DFT results

DFT (r2SCAN) run on Co4PdPt3 in I4/mmm finished: volumetric mass density = 14.43 g/cm3, ⟨d_NN⟩ = 2.655 Å, a-axis lattice constant = 5.353 Å, unit-cell parameter c = 7.448 Å, mean bond length at the Pt site for 12-fold coordination = 2.662 Å, mean bond length at the Pd site for 12-fold coordination = 2.662 Å
DFT (r2SCAN) run on YAuIn5 in P4/mmm finished: volumetric mass density = 8.363 g/cm3, ⟨d_NN⟩ = 2.963 Å, a-axis lattice constant = 4.770 Å, unit-cell parameter c = 7.503 Å, ⟨d⟩ from the Au site to its 8 NNs = 2.855 Å
DFT (r2SCAN) run on ordered CdPbSe0.5Te1.5 in P3m1 finished: volumetric mass density = 5.856 g/cm3, ⟨d_NN⟩ = 2.896 Å, a-axis lattice constant = 4.640 Å, unit-cell parameter c = 16.74 Å, ⟨d⟩ from the Pb site to its 4 NNs = 3.060 Å
DFT-PBEsol run on Fr2Ag3Au3S4 in P-1 finished: volumetric mass density = 6.817 g/cm3, ⟨d_NN⟩ = 2.558 Å, a-axis lattice constant = 5.867 Å, b = 8.183 Å, unit-cell parameter c = 8.537 Å, mean bond length at the Ag site for 2-fold coordination = 2.372 Å